Computed values

formula, case, method, remark, "log10 of the backward rate constant in s⁻¹ (300 °C, per site at unit coverages)"
the reaction Ti(CH3)Cl3* → Ti(CH3)Cl2* + Cl* on Si-terminated C49-TiSi2(021) (axes a < c < b), -, harmonic transition-state theory on r2SCAN+rVV10//rev-vdW-DF2, the same calculation in rev-vdW-DF2 missed its lab check on barriers; the surface itself rearranges; DFT didn't follow the whole path, -0.2
elementary step *Al(CH₃) + *H → *Al + *CH₄ on the Al-terminated (110) surface of Al₃Ta, -, harmonic transition-state theory on r2SCAN+rVV10//rev-vdW-DF2, the same calculation in rev-vdW-DF2 missed its lab check on barriers, -5.9
MoOI₂(a) → MoI₂(a) + O(a) on the Mo(111) facet, -, harmonic transition-state theory on RPBE//rev-vdW-DF2, -, 8.7
BH₂OH(a) → BHOH(a) + H(a) on the Ru(0001) facet, -, harmonic transition-state theory on rev-vdW-DF2, this method missed its lab check on barriers; a bond is so stretched that an adsorbate may be little more than its pieces, 9.5
the reaction AlCl2* + CuI* → AlCl2I* + Cu* on Al-terminated θ-CuAl2(001), -, harmonic transition-state theory on RPBE//rev-vdW-DF2, "the surface itself rearranges; the saddle is only one stage's, and another may be higher; DFT didn't follow the whole path", 9.2
the reaction AlH(CH3)* → AlH* + CH3* on Al/Rh-terminated RhAl(110), -, harmonic transition-state theory on r2SCAN+rVV10//rev-vdW-DF2, "the same calculation in rev-vdW-DF2 missed its lab check on barriers; the barrier may be far too high, as the path may not begin at the reactant's lowest pose", 7.9
the reaction hfac* + NH3* → Hhfac* + NH2* on Rh(111), "Hhfac: hexafluoroacetylacetone (enol), hfac: hexafluoroacetylacetonate", harmonic transition-state theory on optB88-vdW//rev-vdW-DF2, the same calculation in rev-vdW-DF2 missed its lab check on barriers, 8.8
Al(C₂H₅)₃* + TiI₄* → Al(C₂H₅)₃I* + TiI₃* on Al₃Ti(110) (Al termination), -, harmonic transition-state theory on rev-vdW-DF2, "this method missed its lab check on barriers; only an estimate, as no saddle converged; a reactant or product has no intact minimum", 8.4